First-principles data

With r²SCAN+rVV10//rev-vdW-DF2, we obtain for the reaction Mo(acac)2* + O* → Mo(acac)* + CH3C(O)2CHC(CH3)O* on Mo(110) (acac: acetylacetonate) (remark: this method puts whole depositions too far uphill) a ΔE of reaction with adsorbates at infinite separation of 1.69 eV.
Calculations on Al:ZrO<sub>2</sub> (polar Pca2_1, 12.5% cation substitution, adjacent cation planes ⊥ a filled in sequence, compensating vacancies on 3.12% of O sites) (zero stress, Zr<sub>28</sub>Al<sub>4</sub>O<sub>62</sub> supercell, single domain, axis 1 ∥ long axis, axis 3 ∥ P (fluorite reference)) with PBEsol (remark: not checked against measurements; the polar phase is strongly distorted) yield an elastic stiffness coefficient c11 (Voigt notation) of 297 GPa, an elastic stiffness coefficient c22 (Voigt notation) of 362 GPa, an elastic stiffness coefficient c33 (Voigt notation) of 365 GPa, an elastic stiffness coefficient c23 (Voigt notation) of 132 GPa, an elastic stiffness coefficient c13 (Voigt notation) of 105 GPa and an elastic stiffness coefficient c12 (Voigt notation) of 136 GPa.
Calculations on wz-Al<sub>0.83</sub>Sc<sub>0.17</sub>N with a cation-site Lu concentration of 8.33% (zero stress, single Al<sub>36</sub>Sc<sub>8</sub>Lu<sub>4</sub>N<sub>48</sub> SQS, monodomain state) with r2SCAN (remark: not checked against measurements) yield a piezoelectric coefficient e<sub>33</sub> of 2.10 C/m², a piezoelectric coefficient e<sub>31</sub> of -0.69 C/m², a piezoelectric coefficient e<sub>15</sub> of -0.27 C/m² and a thin-film piezoelectric stress constant e31,f (clamped) of -1.74 C/m².
Calculations on a Si atom (bonded to 4 O at 1.60 to 1.63 Å; 5.4 Å into the amorphous SiO2 from the electrode's outer plane) in a stack of metal-insulator-metal stack (amorphous SiO<sub>2</sub>, TaN(001) electrodes, O excess of 4.0 atoms/nm²) with r²SCAN ΔSCF (remark: atoms' shifts narrowly missed their lab check; one small model of the interface; the shift's zero is unsure by a few tenths of an eV; the frozen core made Si's shifts 12% too large in test molecules) yield a core-level shift (CLS) of Si 2p from its mean binding energy in amorphous SiO<sub>2</sub> between 3 and 5.5 Å from the metal of -0.04 eV.
With r2SCAN, we obtain for an O atom (bonded to 1 In and 3 Ga; to 3 Ga without the defect; 3.34 Å from the defect) at an O vacancy holding one H (charge -1; as H on metal; the missing O was bonded to 1 In and 2 Ga; nearest metals In at 1.5 Å, Ga at 1.7 Å, Ga at 2.7 Å, Ga at 3.5 Å and In at 3.7 Å) in indium gallium oxide (amorphous, 1 In per 1 Ga) (remark: not checked against measurements; a learned potential made the glass; metals trap two of the electrons, and in HSE06 such forms are almost never as stable as charge +1; without the cell's charged background, about 0.2 eV higher per unit of positive charge; with the core hole its sign may differ) an initial-state chemical shift of the O 1s binding energy from its mean in the defect-free film of -0.13 eV and an initial-state oxygen 1s core-electron binding energy minus that of the same atom without the defect of -0.50 eV.
Calculations on rocksalt MgO with 4 Mg replaced by Be in a supercell of 16 formula units (-1% biaxially strained (111) film, modeled by one quasi-random P1 supercell) with LDA (remark: not checked against measurements; for one orientation of the dopants) yield an energy cost of straining the stress-free cell of 3.7 meV per formula unit and an average in-plane normal stress (positive in tension) of -3.4 GPa.
Calculations on the gas-phase dissociation GaH3(NHMe2)⁻ (in loosely held pieces) → GaH2(NHMe2) + H⁻ with ωB97M-V//ωB97X-D3(BJ) (remark: not checked against measurements; the ion is at best metastable; a dipole-bound anion wouldn't show in this basis) yield a ΔE<sub>diss</sub>(0 K) of 2.32 eV.
Calculations on the reaction Si-C + H2O → Si-OH + H-C of one molecule with one Si-C bond in hydrogenated amorphous silicon carbide (SiC:H) with 42% H (modelled as Si40C44H60) (at one 1.92 Å bond picked for a low transition state, with the attacked Si bonded to 1 H and 3 C, and the leaving C to 4 Si at angles of 82°, 110° and 130° to the bond) with rev-vdW-DF2 on r²SCAN+rVV10 geometries (remark: not checked against measurements; the glass is a bond-switching model) yield an energy of the molecular precursor state relative to the gas-phase molecule plus the empty glass of 0.14 eV.
With r²SCAN + T-matrix and Boltzmann transport, we obtain for interstitial O in zinc-blende InP [F-43m] (neutral, 1e20 defects/cm³) (remark: this method missed its lab check; rough, as an atom is too loosely held to be harmonic) a lattice thermal conductivity κ<sub>L</sub> at 300 K for a boundary mean free path of 20 nm of 3.92 W m-1 K-1, a lattice thermal conductivity κ<sub>L</sub> at 300 K for a boundary mean free path of 100 nm of 8.56 W m-1 K-1 and a lattice thermal conductivity κ<sub>L</sub> at 300 K for a boundary mean free path of 1000 nm of 15.7 W m-1 K-1.
Calculations on an O atom (bonded to 1 In and 2 Ga at 1.82 to 2.16 Å) in amorphous phase of In-Ga-Zn-O with 1:3:2 cation stoichiometry (pristine, quenched model 1) with r2SCAN (remark: such values missed their lab check; a learned potential made the glass) yield a ¹⁷O QCC (C_Q) of 3.96 MHz and a quadrupolar asymmetry of 0.28.
With scalar-relativistic r²SCAN, we obtain for a free pair of neutral boron and scandium atoms (lowest potential curve found, separated-atom asymptote set to zero) (remark: not checked against measurements) an interatomic potential energy U(r) at r = 0.35 Å of 714.1 eV, an interatomic potential energy U(r) at r = 0.4 Å of 512.4 eV, an interatomic potential energy U(r) at r = 0.45 Å of 380.6 eV, an interatomic potential energy U(r) at r = 0.5 Å of 290.4 eV, an interatomic potential energy U(r) at r = 0.6 Å of 174.8 eV and an interatomic potential energy U(r) at r = 0.7 Å of 103.5 eV.
Calculations on the reaction Si-C + H2 → Si-H + H-C of one molecule with one Si-C bond in SiBCN (amorphous, 8 at% H, model formula Si<sub>28</sub>B<sub>24</sub>N<sub>54</sub>C<sub>8</sub>H<sub>10</sub>) (lowest of all such bonds tested) with rev-vdW-DF2 on r²SCAN+rVV10 geometries (remark: barely checked against measurements; the glass is a bond-switching model; this glass's gap and easiest reactions may be those of defects; probably about 0.2 eV too low, to judge by coupled cluster on molecules; the attacked bond doesn't fully break) yield an energy of the activated complex relative to the free gas and the bare glass of 0.87 eV.